orthorhombic MnFe2Co3(010) surface (space group Cmmm, orthorhombic), 6.0 Å slab by GGA-PBEsol => magnetic moment per atom 2.1 Bohr magnetons per atom